First-principles data

Task: estimate the r2SCAN meta-GGA result for ScNiGa2(001) surface (Cmcm, No. 63) (6.4 Å thick film).
Answer: density of states within about 0.2 eV of the Fermi level 0.735 states/eV per atom

Task: estimate the HSE06 hybrid DFT result for a slab cut parallel to the (10-10) plane of Sr2NiCu (thickness: approx. 7 Å, indexing: ordered cell, substitution: Co for outermost Cu).
Answer: net magnetic moment 0.25 μB/atom

Task: estimate the DFT-LDA result for a two-dimensional crystal of HgPH3 (P21/m, No. 11) (number of layers: 3).
Answer: ionization energy 4.83 eV

Task: estimate the MACE-MPA-0 (machine-learned potential) result for a neutral Si vacancy (site 5 of 6) in VMoPt4Si6 (Pm) (24-atom cell, from the pure elements).
Answer: formation energy 2.03 eV

Q: What does r2SCAN+D3(BJ) give for a N dopant on a C site (N_C) in CsC2O2 (C2/m, No. 12) (on 1 of 16 sublattice sites)?
A: The substitution energy is 2.05 eV.

Task: estimate the DFT (PBEsol) result for MgCd3Zn2Te5S (Cm, No. 8).
Answer: computed band gap 0.50 eV

Task: estimate the MS-B86bl result for a Ta dopant on a W site (Ta_W) (next to 6 Ti and 8 W) in Ti2W5 (R-3m, No. 166) (5% Ta doping).
Answer: density of states within about 0.4 eV of the Fermi level 0.861 states/eV per atom

Task: estimate the HSEsol result for the (11-20) surface of Pb2SeTe (R3m) (8.7 Å film) (remark: doubtful: it includes the strain energy of another functional's geometry).
Answer: surface energy 0.31 J/m2

Task: estimate the r2SCAN+SOC result for a Ta dopant on a Zr site (Ta_Zr) in Zr2TiSn (P4/mmm, No. 123) (on 1 of 16 sublattice sites).
Answer: density of states within about 0.4 eV of the Fermi level 1.160 states/eV per atom

Q: What does DFT (PBEsol) give for a neutral Nb vacancy defect (v_Nb) (14-fold site) in TaNb2W2Mo (Amm2, No. 38) (24 atoms per supercell, pure elements as reference)?
A: The formation energy is 3.55 eV.

Q: What does DFT-LDA give for Ge6SSe3Te2 (P1)?
A: The computed widest gap near the Fermi level is 0.344 eV and the computed gap between filled and empty levels is 0.344 eV.

Task: estimate the optB86b-vdW result for an Al dopant on a Ni site (Al_Ni) in Ni3Si (Pm-3m, No. 221) (on 1 of 24 sublattice sites).
Answer: density of states within about 0.4 eV of the Fermi level 0.485 states/eV per atom

Q: What does HSE06 hybrid DFT give for Sc2S(100) surface (P4/nmm, No. 129) (10.8 Å thick film)?
A: The density of states within about 0.2 eV of the Fermi level is 0.501 states/eV per atom.

Task: estimate the DFT (PBEsol) result for TiNiAl6(010) surface (C2/m, No. 12) (3.9 Å thick film).
Answer: mean distance to the nearest neighbour 2.494 Å, distance between the film's outermost nuclei 2.489 Å and shortest distance between two atoms 2.414 Å

Q: What does HSE12s give for Sc5MoN6(010) surface (C2/m, No. 12) (4.7 Å thick film) (remark: doubtful)?
A: The work function is 2.33 eV.

Q: What does r2SCAN+SOC give for SrIn5(10-10) surface (P6/mmm, No. 191) (9.0 Å thick film)?
A: The surface energy is 0.57 J/m2.